1. gaseous Cu(MeCp)2, name: bis(methylcyclopentadienyl)copper: binary-encounter-Bethe (BEB) theory on G0W0 levels//ωB97X-D3(BJ) (remark: not checked against measurements) total electron impact ionisation cross-section at 8 eV 0.215 Å², total electron impact ionisation cross-section at 10 eV 1.35 Å², total electron impact ionisation cross-section at 12 eV 2.73 Å², total electron impact ionisation cross-section at 15 eV 6.07 Å², total electron impact ionisation cross-section at 20 eV 12.8 Å², total electron impact ionisation cross-section at 30 eV 22.8 Å²
2. GaSb (space group F-43m, No. 216), S on Sb's site at the Sb core of the 90° Shockley partial, Burgers vector 1/6⟨112⟩, line along ⟨110⟩, glide plane (111), core structure: glide set, with the double-period reconstruction, one defect per 17.3 Å of line: r2SCAN meta-GGA nearest-neighbor distance of S in bulk, q = +1 2.54 angstrom, Löwdin atomic charge on S in the bulk (q = +1) -0.11 e
3. amorphous In-Ga-Zn oxide (In:Ga:Zn = 2:1:1), Ga atom (bonded to 4 O; 3.38 Å from the defect) at interstitial H (charge -1; as a hydroxyl; nearest metals Zn at 2.6 Å, Ga at 2.7 Å, In at 2.7 Å, In at 2.7 Å and Zn at 3.1 Å): r2SCAN meta-GGA (remark: such values missed their lab check; a learned potential made the glass; it may ionize in a larger cell; metals trap two of the electrons, and in HSE06 such forms are almost never as stable as charge +1) NQCC C_Q for Ga-71 -24.6 MHz, η_Q 0.65
4. wurtzite AlN (space group P63mc), Ni on Al's site, charge -2, 1 unpaired electron, no free-carrier scattering, averaged over directions: HSE06 (partly with r2SCAN force constants) + T-matrix and Boltzmann transport (remark: the same calculation in r2SCAN missed its lab check on dopants that give free carriers; the defect's scattering is probably a little low; leaves out scattering by the defect's spin or reorientation; rough, as an atom is too loosely held to be harmonic) lattice thermal conductivity κ_L (300 K, 1e17 defects/cm³) 339 W m⁻¹ K⁻¹, κ_lat(300 K) at a defect concentration of 1×10¹⁸ cm⁻³ 332 W m⁻¹ K⁻¹, lattice thermal conductivity (LTC) with 1 × 10^19 defects/cm^3 at T = 300 K 279 W m⁻¹ K⁻¹, phononic thermal conductivity at 300 K with 1 × 10²⁰ defects per cubic centimeter 131 W m⁻¹ K⁻¹, lattice thermal conductivity at 300 K for a defect concentration of 1 × 10²¹ cm⁻³ 30.4 W m⁻¹ K⁻¹
5. gaseous Rh(O2CH)3, name: tris(formato)rhodium: binary-encounter-Bethe (BEB) theory on G0W0 levels//ωB97X-D3(BJ) (remark: not checked against measurements) total electron impact ionisation cross-section at 12 eV 0.359 Å², total electron impact ionisation cross-section at 15 eV 2.08 Å², total electron impact ionisation cross-section at 20 eV 5.80 Å², total electron impact ionisation cross-section at 30 eV 12.1 Å², total electron impact ionisation cross-section at 50 eV 18.2 Å², total electron impact ionisation cross-section at 70 eV 20.3 Å²
6. intralayer B interstitial in free-standing monolayer 1T-HfS2: dielectric-dependent range-separated hybrid r2SCAN (remark: such values missed their lab check) ε(1+/0) − E_v 2.29 eV, E_c − ε(1+/0) 0.77 eV, charge-state transition energy E(+1/0) on the absolute vacuum scale -5.21 eV, ε(0/1−) − E_v 2.41 eV, E_c − ε(0/1−) 0.64 eV, charge-state transition energy E(0/-1) on the absolute vacuum scale -5.08 eV
7. reaction HfCp(NH)Cl2* → HfCp(NH)Cl* + Cl* on Hf/N-terminated HfN(100): harmonic transition-state theory on optB88-vdW//rev-vdW-DF2 (remark: the same calculation in rev-vdW-DF2 missed its lab check on barriers) log10 k_f(200 °C) in s⁻¹ 11.6, log10 k_f(300 °C) in s⁻¹ 11.7, log10 k_f(400 °C) in s⁻¹ 11.8, base-10 logarithm of the per-site reverse rate constant in s⁻¹ at 300 °C and unit coverages 9.1
8. bare Ag(111), ordered monolayer of the carboxylic acid C12H25NO2 (R-COOH → RCOO* + ½ H2, R = 11-aminoundecyl), 3.97 molecules per nm², 2 per cell: rev-vdW-DF2 (remark: this kind of calculation missed its lab check; such changes were mostly too negative) ΔΦ -0.97 eV
9. amorphous mixed oxide of indium, gallium and zinc in the atomic proportions 4:1:1, In atom (bonded to 6 O; 3.37 Å from the defect) at an O vacancy holding one H (charge -1; as H on metal; the missing O was bonded to 3 In; nearest metals In at 1.4 Å, In at 2.2 Å, In at 2.6 Å, In at 3.6 Å and Ga at 3.8 Å): r2SCAN meta-GGA (remark: such values missed their lab check, which had only other elements; a learned potential made the glass; metals trap two of the electrons, and in HSE06 such forms are almost never as stable as charge +1; includes a lasting rearrangement of the glass) indium-115 quadrupolar coupling C_Q -160 MHz, η_Q 0.72
10. SiC (space group P63mc, No. 186), recoiling C atom, polytype 4H, site: one of the inequivalent positions, coordination: 4 Si, cell: 192 atoms at 0 K, recoil direction: [0.01 0.04 -0.05 1], angle to bonded-neighbor direction: 69°, impact parameter: 0.1 Å to Si lying 3.1 Å ahead, recoil energy: 81 eV, one run: r2SCAN molecular dynamics final number of carbon vacancies (V_C) 1, final number of silicon vacancies (V_Si) 0.00, number of surviving interstitials, off-site atoms and antisites 3, number of same-species replacements 0.00, final distance of the primary recoil atom from its original lattice site 0.0 angstrom
11. Ti diffusion along the Σ17 (530)[001] symmetric tilt grain boundary in bcc Mo: DFT (PBEsol) (remark: the same calculation in r2SCAN missed its lab check) diffusion activation energy along [001], including any defect formation 2.69 eV, diffusion activation energy along [3-50], including any defect formation 3.10 eV
12. HfZrO4 (space group P-1, No. 2), interstitial cobalt (Co(i)), chemically ordered alloy, elemental reservoirs (Δμ_i = 0 for all species): HSE06 hybrid DFT (remark: a lower state may be missing; a hybrid suits this metal reservoir poorly; not checked against measurements) formation energy at the VBM for charge state -1 8.28 eV
13. Si0.5Ge0.5(100), with OH on each dimer's Si and H on its Ge, on alternate sides of the row, reacted AlEt3 (split into C4H11AlO (with OH from the slab, with no bond to the surface) and C2H5 (on Si)), coverage 0.82 per nm²: r2SCAN on r2SCAN+rVV10 geometries (remark: one random arrangement of the alloy; other products may be lower) adsorption-induced vacuum level shift ΔE_vac (relative to the surface without adsorbate) -0.13 eV
14. hydroxylated MgO(111) surface with 13.1 bridging OH groups per nm², N atom (bonded to 2 C and Hf; accepting an H bond from O; one of 3 alike) of intact adsorbed Hf(NMe2)4, at a coverage of 1.09/nm²: r2SCAN on r2SCAN+rVV10 geometries Q_Bader of N (ground state) -1.28 e, Bader charge of N with the core hole (hole charge included) -1.20 e, increase in the adsorbate's Bader electron population with the core hole (an overestimate of the charge transfer) 0.12, highest minus lowest initial-state N 1s core-level shift (CLS) among like atoms 0.18 eV
15. SiH2I on NiSi2(111) with Si termination and an I precoverage of 6.1 per nm², lateral cell area: 1.15 nm²: r2SCAN+rVV10//rev-vdW-DF2 (remark: the same calculation in rev-vdW-DF2 missed its lab check on clean surfaces) formation energy relative to SiH4(g), HI(g) and H2(g) -1.14 eV, E_ads − E_ads(clean surface), positive if weaker 0.54 eV
16. CdTe (space group F-43m, No. 216), under (110)[001] shear, all other stress components relaxed: r2SCAN meta-GGA (remark: this method missed its lab check) theoretical strength as a fraction of the shear modulus (τ_th/μ) 0.250
17. amorphous In-Zn oxide (In:Zn = 1:2), In atom (bonded to 5 O; 3.63 Å from the defect) at an O vacancy holding one H (charge +1; as H on metal; the missing O was bonded to 2 In and 2 Zn; nearest metals Zn at 2.0 Å, In at 2.1 Å, Zn at 2.1 Å, In at 2.5 Å and Zn at 2.9 Å): r2SCAN meta-GGA (remark: such values missed their lab check, which had only other elements; a learned potential made the glass) indium-115 quadrupolar coupling C_Q -216 MHz, η_Q 0.78
18. zinc-blende GaP, substitutional tellurium on the phosphorus site adjacent to interstitial hydrogen (Te(P)–H(i)), lowest-energy structure taken separately for each charge: HSE06 hybrid DFT (remark: not checked against measurements) V_rel (q = 0) 17.8 Å^3, strain derivative of the formation energy in charge state 0 under tensile biaxial strain in the (001) plane -111 meV/%, strain coefficient of the formation energy for uniaxial stress along [110], tension positive, charge state q = 0 -54 meV/%
19. (101) face of alpha-cristobalite SiO2 carrying 4.9 hydroxyls per square nanometre as single silanols, surface O atom (bonded to H and Si, and to Fe of the adsorbate; donating an H bond to O; 0.3 Å below the adsorbate-free surface's top heavy atom) beside the adsorbed product of the step Fe(CO)5 → Fe(CO)4* + CO, at a coverage of 0.61/nm²: PBEsol ΔSCF on r2SCAN+rVV10 geometries (remark: its lab check passed, but had no case like this; the product may have lower forms; less sure, as electrons probably drifted into a level that the hole pulls down) binding energy E_b of the oxygen 1s level with respect to the vacuum level of the surface without adsorbates (calibrated to one measured line) 539.00 eV, O 1s core-level shift with respect to the substrate line 1.05 eV
20. Ru2Al3 (space group I4/mmm, No. 139), free-standing 0.44 nm diameter [110] nanowire, wire stoichiometry Al3Ru2, 5 atoms in the 1D unit cell: r2SCAN meta-GGA (remark: magnetic here, unlike the bulk, perhaps spuriously; functionals differ widely on its moments; its moments gain little, and may vanish with more k-points) largest atomic moment, m_max 0.51 μB, lowest signed atom-resolved magnetic moment (positive along the largest moment) -0.02 μB, Σμ_i over all atoms in the 5-atom cell 0.75 μB
21. amorphous Ga2O3, Ga atom (bonded to 4 O; to 5 O without the defect; 2.33 Å from the defect) at interstitial H (charge +1; as a hydroxyl; nearest metals Ga at 2.3 Å, Ga at 2.3 Å, Ga at 2.5 Å, Ga at 2.5 Å and Ga at 3.1 Å): LAK on r2SCAN geometries (remark: such values missed their lab check; a learned potential made the glass; the sign means little, as η is near 1) NQCC C_Q for Ga-71 -15.7 MHz
22. amorphous In-Ga oxide (In:Ga = 1:1), In atom (bonded to 6 O; 3.94 Å from the defect) at interstitial H (charge -1; as a hydroxyl; nearest metals In at 2.5 Å, In at 2.5 Å, In at 2.6 Å, In at 2.8 Å and Ga at 3.0 Å): r2SCAN meta-GGA (remark: such values missed their lab check, which had only other elements; a learned potential made the glass; metals trap two of the electrons, and in HSE06 such forms are almost never as stable as charge +1; includes a lasting rearrangement of the glass; the sign means little, as η is near 1) indium-115 quadrupolar coupling C_Q -110 MHz, η_Q 0.92
23. amorphous mixed oxide of indium, gallium and zinc in the atomic proportions 1:3:2, Ga atom (bonded to 5 O; 3.72 Å from the defect) at an O vacancy (charge +2; the missing O was bonded to 1 In, 1 Ga and 2 Zn; nearest metals Ga at 1.9 Å, Zn at 2.3 Å, Zn at 2.3 Å, In at 2.8 Å and Zn at 3.4 Å): r2SCAN meta-GGA (remark: such values missed their lab check; a learned potential made the glass) NQCC C_Q for Ga-71 -12.7 MHz, η_Q 0.38
24. ZnO (P63mc) with P on 2.78% of the Zn sites (1.2×10²¹ cm⁻³), periodic array of neutral dopants, at the undoped r2SCAN lattice, site symmetry m, no spin-orbit coupling: HSE06 on r2SCAN geometries (remark: this method missed its lab check; another form is close in energy, and other methods may prefer it) optical bandgap increase with E_F raised rigidly in the undoped host bands to give the same electron count 1.320 eV, optical mass m_opt of the unperturbed host bands filled to the same electron concentration 0.447 m₀, unscreened plasma frequency ħω_p (rigid-band model of the undoped host, same electron density) 1.90 eV